Compound & Case & Theory & Remark & Transition level (+1/-1) below E$_c$ [eV] \\
\hline
N on O's site in amorphous InGaZnO4 of low density (5.24 g/cm³) & at an O site originally bonded to Ga at 1.82 Å, Ga at 1.89 Å, Zn at 2.03 Å & HSE06 (relaxed in HSE06) & a learned potential made the glass; not checked against measurements, and a related check on crystals missed; the RPA puts such levels lower in energy; one site in one model & 1.20 \\